Computed values

Compound & Space group & System & Method & Isotropic principal value of the elastic dipole (positive if it expands the crystal) (charge 0) [eV] \\
\hline
diamond cubic Si & Fd-3m & $\mathrm{Mo_{i}}$, global-minimum configuration found for each charge state & DD-r²SCAN & 1.9 \\